We ran r2SCAN+rVV10 on a Pt(111) coating on LiF(110) (rock salt structure) (remark: this method failed a lab check: a work of adhesion's change between two substrates) and found that its work of separation is 0.590 J/m², its work of adhesion (at most twice the metal's surface energy) is 0.592 J/m² and its contact angle is 136 degrees.
When Fd-3m ZnGa2O4(100) on F-43m GaAs(100), fit 2 is calculated with r2SCAN+rVV10 with HSE06 band edges, the valence offset (film less substrate) is -3.19 eV and the conduction offset (film less substrate) is -0.0811 eV.
When PdTe2(0001) [P-3m1] on a CaCN2(01-12) [R-3m] substrate is calculated with r2SCAN+rVV10, the shortest distance across is 3.29 Å and the interface dipole is 0.444 eV.
We ran r2SCAN+rVV10 with HSE06 band edges on a MgSc2S4(110) [Fd-3m]/InP(110) [F-43m] junction and found that its valence offset (film less substrate) is -0.653 eV and its conduction offset (film less substrate) is 0.573 eV.
When K2O(110) [Fm-3m] on a Cu2CdGeTe4(001) [I-42m] substrate is calculated with r2SCAN+rVV10, the work of separation is 0.850 J/m², the shortest distance across is 1.84 Å and the interface dipole is -2.57 eV.
When BaO(100) [Fm-3m] on a BaAgP(10-10) [P63/mmc] substrate is calculated with r2SCAN+rVV10, the work of separation is 0.585 J/m², the shortest distance across is 2.27 Å and the interface dipole is -1.54 eV.
When a XeF4(10-2) [P21/c]/PbZrO3(100) [Pbam] junction is calculated with r2SCAN+rVV10 with HSE06 band edges, the valence offset (film less substrate) is -2.98 eV and the conduction offset (film less substrate) is -1.86 eV.
We ran r2SCAN+rVV10 with HSE06 band edges on P63/mmc Mg(0001) on P-62m SrAs(10-10) (remark: this method failed a lab check: a barrier's change between two metals on one substrate) and found that its electron barrier is -0.131 eV and its hole barrier is 0.702 eV.
When P6/mmm CoSn(10-10) on I-42d AgGaSe2(110) is calculated with r2SCAN+rVV10, the shortest distance across is 2.30 Å and the interface dipole is -0.589 eV.
When R-3m RbLuSe2(10-14) on P42/mnm TiO2(100) is calculated with r2SCAN+rVV10, the work of separation is 0.709 J/m², the shortest distance across is 2.22 Å and the interface dipole is -1.07 eV.
When Y2C(0001) [R-3m] on a SiSe2(010) [Ibam] substrate is calculated with r2SCAN+rVV10 (remark: this method failed a lab check: work of separation), the work of separation is 2.41 J/m².
When SnO2(110) [P42/mnm] on an AuBr(001) [P42/ncm] substrate is calculated with r2SCAN+rVV10, the work of separation is 0.281 J/m², the shortest distance across is 2.90 Å and the interface dipole is 0.526 eV.
We ran r2SCAN+rVV10 on Au(111) [Fm-3m] on a Ta2Si(211) [I4/mcm] substrate, lattice match 2 and found that its work of separation is 3.24 J/m², its shortest distance across is 2.38 Å and its contact potential is 0.838 eV.
We ran r2SCAN+rVV10 on I4/mcm Mo5Ge3(110) on Pm-3m RuAl(110) and found that its work of separation is 3.91 J/m², its shortest distance across is 2.31 Å and its contact potential is -0.381 eV.
When an Ag(001) coating on Mo2N(100) (anti-anatase structure) is calculated with r2SCAN+rVV10, the work of separation is 2.29 J/m², the work of adhesion (at most twice the metal's surface energy) is 2.29 J/m², the contact angle is 40.1 degrees and the spacing is 2.29 Å.
We ran HSE06 + spin-orbit coupling on In0.75Ga0.25As0.875Sb0.125/GaSb on AlP0.0625Sb0.9375(001) and found that its electron barrier from the first layer into the second is 0.845 eV, its hole barrier from the first layer into the second is -0.382 eV, its theoretical first layer's gap is 0.104 eV and its theoretical second layer's gap is 0.568 eV.
When Pmn21 Cu2ZnSiS4(010) on P-6m2 InSe(0001) is calculated with r2SCAN+rVV10 with HSE06 band edges, the valence offset (film less substrate) is -0.123 eV and the conduction offset (film less substrate) is 1.48 eV.
When Ag(100) [Fm-3m] on a Cs2HgO2(110) [I4/mmm] substrate, lattice match 3 is calculated with r2SCAN+rVV10 (remark: this method failed a lab check: work of separation), the work of separation is 0.537 J/m².
When Be2C(111) [Fm-3m] on a BP(111)B [F-43m] substrate is calculated with r2SCAN+rVV10, the work of separation is 2.40 J/m², the shortest distance across is 1.62 Å and the interface dipole is -1.17 eV.
We ran r2SCAN+rVV10 on Co2MnSi(111) [Fm-3m] on a BAs(111)B [F-43m] substrate and found that its shortest distance across is 1.88 Å and its interface dipole is -1.06 eV.
We ran r2SCAN+rVV10 on monolayer MoSe2 on VS2 and found that its unrelaxed work of separation is 0.320 J/m², its spacing is 3.33 Å, its work function of the contact is 5.66 eV and its change of vacuum level on adding the sheet is -0.363 eV.
When TiN(100) [Fm-3m] on a Ga2O3(100) [C2/m] substrate is calculated with r2SCAN+rVV10, the shortest distance across is 2.09 Å and the interface dipole is -1.06 eV.
We ran r2SCAN+rVV10 with HSE06 band edges on an AlP(110) [F-43m]/RuSi(110) [P213] junction and found that its valence offset (film less substrate) is -1.27 eV and its conduction offset (film less substrate) is 0.302 eV.
We ran r2SCAN+rVV10 on Co(0001)/monolayer HfS2 and found that its unrelaxed work of separation is 1.15 J/m², its spacing is 2.14 Å, its work function of the contact is 5.19 eV and its change of vacuum level on adding the sheet is -0.127 eV.